gas-phase dissociation SiF3(hmds)⁺ → SiF2(hmds)⁺ (rearranged) + F, hmds: bis(trimethylsilyl)amido; ωB97M-V//ωB97X-D3(BJ) (remark: not checked against measurements); dissociation energy D_0: 3.31 eV